DFT results

HSE06 on r2SCAN geometries gives a Ga atom (neighbours O at 1.82, 1.83, 1.86 and 1.89 Å; nearest metal Ga at 2.90 Å; 4.24 Å from the defect) at an O vacancy with one H 2.5 Å away (charge 0; as H on metal; the missing O was bonded to 2 Ga and 1 Zn; the metals nearest to the vacant site are Ga at 1.7 Å, Ga at 1.8 Å, Zn at 2.4 Å, Ga at 2.9 Å and Ga at 3.1 Å) in amorphous Ga-Zn oxide (Ga:Zn = 5:1) (remark: not checked against measurements; a learned potential made the glass; this method's Ga and In couplings were 30 to 70% too small in two measured radicals; the isotropic part lacks core polarization; this form is never the stable one in HSE06) an a_iso for ⁶⁹Ga of 20.7 MHz, a ⁶⁹Ga principal hyperfine coupling (smallest in magnitude) of 18.7 MHz, a principal value of A(⁶⁹Ga) with the second-largest magnitude of 19.3 MHz and a largest-magnitude ⁶⁹Ga A-tensor principal component of 24.0 MHz.